First-principles data

Rh thermal ALD process [RhCl(CO)$_2$]2/O$_3$/H$_2$ on Rh(211) (doses: 10 Pa for 2 s then 100 Pa for 10 s then 100 Pa for 10 s, with 5 s purges) was studied in a mean-field microkinetic model on rev-vdW-DF2 (worse than guessing on published processes) (remark: this model missed its lab check; every site acts as a step edge in the model; the model has no sink for the precursor's carbon, so any that stays limits growth; by-products leave only because the model's crowding weakens their binding; unlimited, CVD-like growth from an endless supply of gas), where its net number of Rh atoms deposited per unit area per cycle at 300 °C equals 270 atoms/nm² and its net number of Rh atoms deposited per unit area per cycle at 400 °C equals 8800 atoms/nm².